DFT results

## inverse spinel Fe<sub>3</sub>O<sub>4</sub>
optB88-vdW results
calculated bandgap: 0.00 eV